Simulation summary

Calculations on Zr2Cu(2 0 -3) (C2/m) with r2SCAN yield a work function of 4.0 eV.

With r2SCAN, we obtain for ZrPtSi(0 1 3) (Pnma) a work function of 4.2 eV.

With r2SCAN, we obtain for fcc metallic lithium(3 3 1) a work function of 3.0 eV. Experimentally, Li (bcc, Im-3m) has a work function of 2.93 eV (298 K).

Calculations on Ta3Ni2(1 0 5) (I4/mmm) (spin polarization neglected) with r2SCAN yield a work function of 4.6 eV.

Calculations on Zr2Ti3Ge4(3 0 -2) (P21/c) with r2SCAN yield a work function of 3.9 eV.

With r2SCAN, we obtain for FeGaAl(1 0 0) (Pmmm) a work function of 4.0 eV.

Calculations on alpha-niobium subcarbide(3 0 1) (Pnma) with r2SCAN+rVV10 yield a work function of 4.3 eV.

Calculations on Hf7N8(1 1 -1) (P-1) with r2SCAN yield a work function of 2.5 eV.

With r2SCAN, we obtain for PtGa(1 1 1) (P4/mmm) a work function of 4.6 eV.

Calculations on BaMg11Al(0 4 1) (C2/m) with r2SCAN yield a work function of 3.6 eV.

With r2SCAN, we obtain for Ti3N2(1 0 5) (Immm) a work function of 3.1 eV.

Calculations on Y3Zr2N4(01-13) (P-3m1) with r2SCAN yield a work function of 2.5 eV.

With r2SCAN, we obtain for ScReAl(1 1 2) (Cmcm) a work function of 3.5 eV.

With r2SCAN+D4, we obtain for the (10-2) surface of Ge3AsTe6 (P21/m) a work function of 4.6 eV.

Calculations on V5C2(3 0 -1) (C2/c) with r2SCAN yield a work function of 4.1 eV.

With r2SCAN, we obtain for Ti3MoRe2(1 3 1) (Cmmm) a work function of 4.6 eV.

With r2SCAN, we obtain for CrB-type scandium monosilicide(1 1 1) (Cmcm) a work function of 4.1 eV.

With r2SCAN, we obtain for Hf6Al7(01-12) (R-3m) a work function of 3.9 eV.

Calculations on the (110) surface of Fe5Pt3 (Cmmm) with r2SCAN yield a work function of 4.5 eV.

Calculations on La7Ru3(1 2 1) (Pnma) with r2SCAN+rVV10 yield a work function of 2.7 eV.

Calculations on La3Zn11(0 0 1) (Immm) with r2SCAN+rVV10 yield a work function of 2.9 eV.

With r2SCAN, we obtain for MnFeGa(10-13) (P63/mmc) a work function of 4.2 eV.

Calculations on La2Sc3Ga4(1 0 1) (P21/c) with r2SCAN+rVV10 yield a work function of 3.2 eV.

Calculations on NaZnGe(0 1 0) (Imm2) with r2SCAN yield a work function of 2.7 eV.

With r2SCAN, we obtain for YZrN2(10-14) (R-3m) a work function of 1.7 eV.

With r2SCAN+rVV10, we obtain for the (130) surface of La6BiS4 (Cmcm) a work function of 2.7 eV.

With r2SCAN, we obtain for TiTa2AlC2(10-10) (P63/mmc) a work function of 4.1 eV.

Calculations on Sc3SiS2(1 0 5) (Immm) with r2SCAN yield a work function of 3.2 eV.

Calculations on NbSiSb(0 0 1) (P4/nmm) with r2SCAN yield a work function of 4.9 eV.

Calculations on Zr4GeTe5(0 0 1) (C2/m) with r2SCAN+rVV10 yield a work function of 5.0 eV.

Calculations on TaMo4Si3(1 1 2) (I4/mcm) with r2SCAN yield a work function of 4.1 eV.

Calculations on Hg27NS26(1 1 0) (F-43m) with r2SCAN yield a work function of 5.9 eV.